Computed values

Compound  Symmetry  Case  Functional  Vacuum work function [eV]
Tb5S7  C2/m, no. 12  (31-1) surface  r²SCAN+rVV10  3.0
Fe4Co5  I4/mmm, no. 139  (211) surface  r2SCAN  4.4
Hf3InN  Pm-3m, no. 221  (110) surface  r2SCAN  3.7
La2BiN  P4/nmm, no. 129  (001) surface  r²SCAN+rVV10  3.6